DFT results

Calculations on AgZn2InSe4 [I-4, no. 82] with HSE06 yield a computed band gap of 1.44 eV. Calculations on BiSbPo [P3m1, no. 156] with r2SCAN+rVV10 yield a volume of 33.3 Å³ per atom. With r2SCAN, from the optical spectrum, we obtain for SrNiH3 [P6_3/mmc, no. 194] a plasma energy of the free electrons of 3.03 eV. With HSE06, we obtain for NaTa3Ir3CuSnGeSb2 [R3m] (temperature: 300) a lattice thermal conductivity in its best direction at 300 K by the Boltzmann equation in HSE06 of 10.26 W/(m K), a mean lattice thermal conductivity with one isotope of each element at 300 K by the Boltzmann equation in HSE06 of 7.80 W/(m K), a share of the heat-carrying phonons' scattering that is by four-phonon collisions at 300 K by the Boltzmann equation in HSE06 of 4.1 %, a free path beyond which half of the heat is carried at 300 K by the Boltzmann equation in HSE06 of 36.0 nm, a lattice thermal conductivity along a at 300 K by the Boltzmann equation in HSE06 of 10.26 W/(m K) and a lattice thermal conductivity along b at 300 K by the Boltzmann equation in HSE06 of 10.26 W/(m K).